DFT results

triclinic SrCaMg4Al4N8 in P1, (001) in-plane biaxial strain of +1.5%; PBEsol; strain energy: 4.246 meV atom⁻¹; average in-plane stress (σxx + σyy)/2 (tensile > 0): 3.769 GPa
Ta3Ru3AgAl in Pmm2; PBEsol; computed VBM–CBM gap: 0.00 eV
tetragonal ZrIrZn5 intermetallic in P4/mmm; r2SCAN; crystal density: 8.696 g/cm^3; average nearest-neighbour interatomic distance: 2.619 angstrom; unit-cell parameter a: 4.405 angstrom; mean distance between the iridium site and the 8 closest atoms: 2.548 angstrom
rhombohedral Ga4B3N7 in R3m; PBEsol; directionally averaged hole effective mass (harmonic mean): 0.572 m_0
monoclinic P4S9 in P21/c, uniaxially strained by -1% along [100]; r²SCAN+D4 (remark: doubtful); electron band mass: 1.55 m_0
orthorhombic La2MoO6 (lanthanum molybdenum oxide) in Ccce; r2SCAN (remark: doubtful); directionally averaged hole effective mass (harmonic mean): 2.052 m_0
Pd2NiGe4 in R-3m; PBEsol; E_f: -0.29 eV atom⁻¹
trigonal LaCrN2 (lanthanum chromium nitride) in P3121; r2SCAN; crystal density: 6.290 g/cm^3; average nearest-neighbour interatomic distance: 2.029 angstrom; unit-cell parameter a: 5.567 angstrom; cell length c: 6.460 angstrom; mean distance between the chromium site and the 4 closest atoms: 1.851 angstrom
tetragonal SiS2 in I4/mcm; SCAN+rVV10; 50th-percentile optical transition energy: 7.626 eV
anti-Ruddlesden–Popper Ca4Bi2O, (100) in-plane biaxial strain of +1.5%; PET-OMat-S (machine-learned potential); strain energy: 3.313 meV atom⁻¹; average in-plane stress (σxx + σyy)/2 (tensile > 0): 1.278 GPa
tetragonal AgAlSnTe4 (silver aluminum tin telluride) in I-4; MACE-MPA-0 (machine-learned potential); K0: 25 GPa
hexagonal Li4Zn3 intermetallic in P6/mmm; PET-OMAD-S (machine-learned potential); E_f: -0.15 eV atom⁻¹